Simulation summary

crystal, symmetry, system, functional, remark, result
ZrC, Fm-3m, "manganese impurity atoms dissolved, rich limits set by the pure elements or spontaneous vacancies, ignoring other compounds", RPBE on r²SCAN geometries, the same calculation in r2SCAN missed its lab check; this route is in doubt, "Zr-rich equilibrium activation enthalpy of diffusion via V_Zr, with its most stable site as the zero of energy 9.83 eV; equilibrium Ea for C-vacancy-assisted diffusion from the ground-state site, Zr-rich 3.71 eV; equilibrium Ea for Zr-vacancy-assisted diffusion from the ground-state site, C-rich 8.96 eV; C-rich equilibrium activation enthalpy of diffusion via V_C, with its most stable site as the zero of energy 6.34 eV"
ZrN, Fm-3m, "iridium impurity atoms dissolved, rich limits set by the pure elements or spontaneous vacancies, ignoring other compounds", RPBE on r²SCAN geometries, the same calculation in r2SCAN missed its lab check, "Zr-rich equilibrium activation enthalpy of diffusion via V_Zr, with its most stable site as the zero of energy 6.16 eV; equilibrium Ea for N-vacancy-assisted diffusion from the ground-state site, Zr-rich 3.07 eV; equilibrium Ea for Zr-vacancy-assisted diffusion from the ground-state site, N-rich 2.29 eV; N-rich equilibrium activation enthalpy of diffusion via V_N, with its most stable site as the zero of energy 7.08 eV"
ZrB2, P6/mmm, "dissolved Mg, rich limits set by the pure elements or spontaneous vacancies, ignoring other compounds", RPBE on r²SCAN geometries, the same calculation in r2SCAN missed its lab check; may not be converged with the cell's size; this route is in doubt, "Zr-rich equilibrium activation enthalpy of diffusion via V_Zr, with its most stable site as the zero of energy 10.38 eV; equilibrium Ea for Zr-vacancy-assisted diffusion from the ground-state site, B-rich 7.39 eV"
ZrSi2, Cmcm, "cobalt impurity atoms dissolved, rich limits set by the pure elements or spontaneous vacancies, ignoring other compounds", r2SCAN, this method missed its lab check, "Zr-rich equilibrium activation enthalpy of diffusion via V_Zr, with its most stable site as the zero of energy 10.00 eV; equilibrium Ea for Si-vacancy-assisted diffusion from the ground-state site, Zr-rich 2.21 eV; equilibrium Ea for Zr-vacancy-assisted diffusion from the ground-state site, Si-rich 6.83 eV; Si-rich equilibrium activation enthalpy of diffusion via V_Si, with its most stable site as the zero of energy 3.79 eV"